crystal  symmetry  case  method  result
ZrSnTe4  Imma  neutral Te vacancy (next to 2 Sn and 1 Zr), 24-atom cell  HSE06 hybrid DFT  density of states within about 0.4 eV of the Fermi energy 0.255 states/eV per atom
La2Au4Zn2AlGa  C222, no. 21  -  GGA-PBEsol  calculated E_gap 0.00 eV
Sc6Sb5Se (010)  C2/m, no. 12  6.1 Å thick  r2SCAN meta-GGA  average distance from each atom to its closest neighbor 2.810 Å; film thickness measured between the outermost atomic centers 4.453 Å; shortest interatomic distance 2.678 Å
Hf4Ti4C5  R3m, no. 160  substitutional Mo impurity at the Ti site (Mo_Ti) (3-fold site), 25% Mo doping  HISS  density of states within about 0.4 eV of the Fermi energy 0.214 states/eV per atom
CdHg3O4  Pm, no. 6  -  HSE06+D3(BJ)  calculated E_gap 1.21 eV
NaCoF3  Cmcm  -  GGA-PBEsol  magnetic moment per atom 0.60 μB per atom
φ-AgIn2  I4/mcm, no. 140  -  SCAN+rVV10  density of states within about 0.4 eV of the Fermi energy 0.380 states/eV per atom
Mg2Au3Cu (010)  Cmmm, no. 65  20.2 Å thick  r2SCAN meta-GGA  average distance from each atom to its closest neighbor 2.717 Å; film thickness measured between the outermost atomic centers 18.25 Å; shortest interatomic distance 2.656 Å